DFT results

Q: What does revTPSS give for InVO4 in Cmcm?
A: The C33 is 137 GPa, the C44 is 42.9 GPa and the C66 is 32.8 GPa.